Computed values

Calculations on interstitial carbon near the interfaces of SiO2 on the polar basal faces of 4H-SiC (Si face ((0001)) of 4H-SiC under SiO2, 0.5 Å into the 4H-SiC from interface 1, q = +2: bonded to 2 C + 1 Si, q = -2: bonded to 1 C + 3 Si) with HSE (remark: one site in one model; this method missed its lab check) yield a C-13 Fermi contact hyperfine constant A_iso of the most spin-polarized atom, charge state -1 of 105.8 MHz.